reaction Sn(OH)3-OSn(OH)2CH3 + HF (aqueous Sn–O cleavage, tin-oxo resist cluster model), plus 3 explicit H2O, etchant conc. 1 M, route beginning with attachment of the incoming group to the metal | ωB97M-V/SMD//B3LYP-D4 (remark: this method missed its lab check; includes the metal's uptake of water; the metal may hold too few waters; forms with a further bridge, which can be much lower, were left out) | ΔG(separated reactants → reactant complex) at 25 °C: -52.0 kJ mol⁻¹ | G_rel of the Sn–F bond-forming, H-transfer transition state TS1 (25 °C, zero at separated reactants): -19.6 kJ mol⁻¹ | Gibbs free energy of the intermediate (bond intact, new non-water ligand on the metal) relative to the separated reactants at 25 °C: -76.4 kJ mol⁻¹ | ΔG of TS2 vs. separated reactants (Sn–O cleavage, 25 °C): -38.3 kJ mol⁻¹ | free energy of the product complex with respect to the isolated reactants at 25 °C: -65.0 kJ mol⁻¹
aqueous cleavage of the Si-O bond of Si(C6H5)(OH)2-OSiH3 (a cluster model of a low-k film or a silane's monolayer) by HF, extra explicit waters: 3, etchant: 1 M, mechanism: associative | ωB97M-V/SMD//B3LYP-D4 (remark: this method missed its lab check) | ΔG(separated reactants → reactant complex) at 25 °C: 12.5 kJ mol⁻¹ | first transition-state free energy referenced to the reactants at infinite separation (silicon–fluorine bond formation, 25 °C): 52.4 kJ mol⁻¹ | Gibbs energy change from the separated reactants to the first intermediate (adduct) at 25 °C: 44.4 kJ mol⁻¹ | G_rel of intermediate 2 (adduct, 25 °C, reference: reactants at infinite separation): 36.7 kJ mol⁻¹ | G(TS3, Si-O breaking) − ΣG(isolated reactants) at 25 °C: 39.1 kJ mol⁻¹ | free energy of the product complex with respect to the isolated reactants at 25 °C: 7.6 kJ mol⁻¹
NH3-assisted Si-N hydrolysis step in aqueous etching of SiCN (modeled by the Si(CH3)(OH)2-NHSiH3 cluster), extra explicit waters: 3, etchant: 1 M, mechanism: associative | ωB97M-V/C-PCM//B3LYP-D4 (remark: this method missed its lab check) | ΔG(separated reactants → reactant complex) at 25 °C: 37.7 kJ mol⁻¹ | G_rel of the Si–O bond-forming, H-transfer transition state TS1 (25 °C, zero at separated reactants): 73.4 kJ mol⁻¹ | Gibbs energy change from the separated reactants to the first intermediate (adduct) at 25 °C: 68.3 kJ mol⁻¹ | ΔG of TS2 vs. separated reactants (H transfer, 25 °C): 85.2 kJ mol⁻¹ | G_rel of intermediate 2 (adduct, 25 °C, reference: reactants at infinite separation): 47.6 kJ mol⁻¹ | free energy of the product complex with respect to the isolated reactants at 25 °C: -13.8 kJ mol⁻¹
the aqueous oxidation of the Ge-Si bond of GeH2(OH)-SiH3 (a cluster model of SiGe) by H2O2 with HCl, 3 further explicit waters, etchant at 1 mol/L, its parts already together, multistep oxidation | LC-ωPBE-D3(BJ)/SMD//B3LYP-D4 (remark: this method missed its lab check) | ΔG(separated reactants → reactant complex) at 25 °C: 9.1 kJ mol⁻¹ | Gibbs free energy of the first intermediate (bond intact) relative to the separated reactants at 25 °C: 75.9 kJ mol⁻¹ | free energy of INT2 (bond broken, no replacement group bound) with respect to the isolated reactants at 25 °C: 76.7 kJ mol⁻¹ | Gibbs energy of the third transition state relative to the separated reactants (Ge-O forms, O-O breaks and H transfer, 25 °C): 123.2 kJ/mol | free energy of the product complex with respect to the isolated reactants at 25 °C: -441.1 kJ mol⁻¹
hydrolytic Si–N scission mediated by aqueous NH3 in a Si(OH)2F-NHSiH3 cluster representing silicon nitride, extra explicit waters: 3, etchant: 1 M, mechanism: associative | PBE0-D3(BJ)/SMD//B3LYP-D4 (remark: this method missed its lab check) | ΔG(separated reactants → reactant complex) at 25 °C: 0.0 kJ mol⁻¹ | G_rel of the Si–O bond-forming, H-transfer transition state TS1 (25 °C, zero at separated reactants): 39.6 kJ mol⁻¹ | Gibbs energy change from the separated reactants to the first intermediate (adduct) at 25 °C: 13.3 kJ mol⁻¹ | ΔG of TS2 vs. separated reactants (H transfer, 25 °C): 21.8 kJ mol⁻¹ | G_rel of intermediate 2 (adduct, 25 °C, reference: reactants at infinite separation): 8.7 kJ mol⁻¹ | G(TS3, Si-N breaking) − ΣG(isolated reactants) at 25 °C: 15.3 kJ mol⁻¹
water attack on a Si(OH)3-CH2SiH3 cluster representing SiC or SiCO with Si–C bond rupture in aqueous medium, extra explicit H2O: 6, medium: pure water, mechanism: associative | PBE0-D3(BJ)/SMD//B3LYP-D4 (remark: this method missed its lab check) | ΔG(separated reactants → reactant complex) at 25 °C: 1.3 kJ mol⁻¹ | ΔG of the adduct intermediate with respect to the separate reactants at 25 °C: 64.4 kJ mol⁻¹ | G(TS2) − ΣG(isolated reactants) for Si–C breaking with 2 H transfers at 25 °C: 166.2 kJ mol⁻¹ | free energy of the product complex with respect to the isolated reactants at 25 °C: -68.6 kJ mol⁻¹
the aqueous cleavage of the Ga-O bond of Ga(OH)2(H2O)-OSn(OH)3 (a cluster model of an oxide of In, Ga, Zn or Sn, such as IGZO or ITO) by oxalic acid, 3 further explicit waters, etchant at 1 mol/L, a path on which the metal first binds the new group | LC-ωPBE-D3(BJ)/SMD//B3LYP-D4 (remark: this method missed its lab check; includes the metal's uptake of water; the metal may hold too few waters; forms with a further bridge, which can be much lower, were left out) | ΔG(separated reactants → reactant complex) at 25 °C: -77.8 kJ mol⁻¹ | G(first intermediate) − G(separated reactants) at 25 °C (intermediate with the bond intact and a new non-water group on the metal): -85.4 kJ mol⁻¹ | G(TS3, Ga-O breaking) − ΣG(isolated reactants) at 25 °C: -74.9 kJ mol⁻¹
the aqueous oxidation of the Si-H bond of Si(OSiH3)(SiH3)2-H (a cluster model of silicon's native oxide) by H2O2 with NH3, 3 further explicit waters, etchant at 1 mol/L, its parts already together, multistep oxidation | r2SCAN-D4/SMD//B3LYP-D4 (remark: this method missed its lab check) | ΔG(separated reactants → reactant complex) at 25 °C: 29.2 kJ mol⁻¹ | G_rel of the Si–O bond-forming, H-transfer transition state TS1 (25 °C, zero at separated reactants): 27.8 kJ mol⁻¹ | ΔG of the adduct intermediate with respect to the separate reactants at 25 °C: 23.0 kJ mol⁻¹ | Gibbs free energy of TS2 (H–O formation, Si–H and O–O cleavage, H transfer) relative to the separated reactants at 25 °C: 32.1 kJ mol⁻¹ | free energy of the product complex with respect to the isolated reactants at 25 °C: -420.7 kJ mol⁻¹
rupture of the Si–N linkage upon OH⁻ attack on SiF3–NHSiH3 (a molecular model of silicon nitride) in aqueous media, cluster-continuum, 1 added explicit waters, etchant at 1 M, addition–elimination via an adduct | ωB97M-V/SMD//B3LYP-D4 (remark: this method missed its lab check; with so few waters the separated reactants lie too high, so the etchant seems too reactive) | ΔG(separated reactants → reactant complex) at 25 °C: -25.6 kJ mol⁻¹ | relative Gibbs free energy of TS1 (Si-O bond forming and 2 H transfers, 25 °C, separated reactants set to zero): 16.7 kJ mol⁻¹ | ΔG of the adduct intermediate with respect to the separate reactants at 25 °C: -105.6 kJ mol⁻¹ | free energy of the second transition state (Si–N bond breaking and 2 hydrogen transfers) with respect to the isolated reactants at 25 °C: -30.7 kJ mol⁻¹ | free energy of the product complex with respect to the isolated reactants at 25 °C: -120.8 kJ mol⁻¹
hydrolysis of the Si-Si bond in SiH(SiH3)2-SiH3 (a cluster model of silicon) in aqueous solution, neat H₂O, direct path not via an adduct, 4 added explicit H₂O | PBE0-D3(BJ)/SMD//B3LYP-D4 (remark: this method missed its lab check) | ΔG(separated reactants → reactant complex) at 25 °C: 25.5 kJ mol⁻¹ | G_rel(TS) referenced to separated reactants, Si-O bond making, Si-Si bond breaking plus H transfer, 25 °C: 142.8 kJ mol⁻¹ | free energy of the product complex with respect to the isolated reactants at 25 °C: -11.8 kJ mol⁻¹
the aqueous cleavage of the Ti-N bond of Ti(OH)3-NHTi(OH)3 (a cluster model of the oxidised surface of a nitride of Ti) by acetic acid, 3 further explicit waters, etchant at 1 mol/L, a path on which the metal first binds the new group | r2SCAN-D4/SMD//B3LYP-D4 (remark: this method missed its lab check; includes the metal's uptake of water; the metal may hold too few waters; forms with a further bridge, which can be much lower, were left out) | ΔG(separated reactants → reactant complex) at 25 °C: -44.4 kJ mol⁻¹ | first transition-state free energy referenced to the reactants at infinite separation (titanium–oxygen bond formation, 25 °C): -24.6 kJ mol⁻¹ | Gibbs free energy of the intermediate (bond intact, new non-water ligand on the metal) relative to the separated reactants at 25 °C: -44.0 kJ mol⁻¹ | free energy of the product complex with respect to the isolated reactants at 25 °C: -103.6 kJ mol⁻¹
aqueous-phase Si–H scission by NH2O⁻ in the SiH2(SiH3)-H cluster model of Si, extra explicit waters: 3, etchant: 1 M, mechanism: associative | r2SCAN-D4/SMD//B3LYP-D4 (remark: this method missed its lab check) | ΔG(separated reactants → reactant complex) at 25 °C: 20.4 kJ mol⁻¹ | first transition-state free energy referenced to the reactants at infinite separation (silicon–oxygen bond formation, 25 °C): 31.8 kJ mol⁻¹ | ΔG of the adduct intermediate with respect to the separate reactants at 25 °C: 9.0 kJ mol⁻¹ | ΔG(TS2, Si–H cleavage + H transfer) vs. separated reactants at 25 °C: 57.4 kJ mol⁻¹ | free energy of the product complex with respect to the isolated reactants at 25 °C: -51.7 kJ mol⁻¹
the aqueous cleavage of the In-N bond of In(NH2)2(NH3)-NHIn(NH2)2(NH3) (a cluster model of InN) by OH⁻, 3 further explicit waters, etchant at 1 mol/L, hydrolysis | PBE0-D3(BJ)/SMD//B3LYP-D4 (remark: this method missed its lab check; includes the metal's uptake of water; the metal may hold too few waters; forms with a further bridge, which can be much lower, were left out) | ΔG(separated reactants → reactant complex) at 25 °C: -87.7 kJ mol⁻¹ | free energy barrier to In–N bond breaking measured from the isolated reactants at 25 °C: -46.8 kJ mol⁻¹ | free energy of the product complex with respect to the isolated reactants at 25 °C: -78.7 kJ mol⁻¹
aqueous cleavage of the Si-O bond of Si(OSi(OH)3)F2-OSi(OH)3 (a cluster model of SiO2) by water (helped by H3PO4), extra explicit waters: 3, etchant: 1 M, mechanism: associative | r2SCAN-D4/SMD//B3LYP-D4 (remark: this method missed its lab check) | ΔG(separated reactants → reactant complex) at 25 °C: -14.0 kJ mol⁻¹ | first transition-state free energy referenced to the reactants at infinite separation (silicon–oxygen bond formation, 25 °C): 27.5 kJ mol⁻¹ | Gibbs energy change from the separated reactants to the first intermediate (adduct) at 25 °C: 22.4 kJ mol⁻¹ | ΔG of TS2 vs. separated reactants (H transfer, 25 °C): 36.8 kJ mol⁻¹ | G_rel of intermediate 2 (adduct, 25 °C, reference: reactants at infinite separation): 25.6 kJ mol⁻¹ | Gibbs free energy change for forming the third intermediate (adduct) from the isolated reactants at 25 °C: 31.0 kJ mol⁻¹
the aqueous cleavage of the Si-Cl bond of Si(SiH3)3-Cl (a cluster model of silicon after a halogen's etch) by water, 6 further explicit waters, in pure water, direct path with no adduct | ωB97M-V/SMD//B3LYP-D4 (remark: this method missed its lab check) | ΔG(separated reactants → reactant complex) at 25 °C: 21.6 kJ mol⁻¹ | transition-state free energy relative to infinitely separated reactants at 25 °C (Si–O bond forms as Si–Cl bond breaks, with H transfer): 31.7 kJ mol⁻¹ | free energy of the product complex with respect to the isolated reactants at 25 °C: 3.1 kJ mol⁻¹
Ge-O bond breaking in the cluster Ge(GeH3)3-OGeH3, modelling the native oxide of germanium, by HCl in aqueous solution, 1 M pre-complexed etchant, +3 explicit H2O, associative route | ωB97M-V/C-PCM//B3LYP-D4 (remark: this method missed its lab check) | ΔG(separated reactants → reactant complex) at 25 °C: 14.6 kJ mol⁻¹ | ΔG of the adduct intermediate with respect to the separate reactants at 25 °C: -12.8 kJ mol⁻¹ | free energy of the product complex with respect to the isolated reactants at 25 °C: -12.6 kJ mol⁻¹